First-principles data

At the r2SCAN level, trigonal YMg2Rh3 in P-3m1 shows an imaginary part of the dielectric constant due to interband transitions at 3 eV of 8.8 and an imaginary part of the dielectric constant due to interband transitions at 5 eV of 5.8.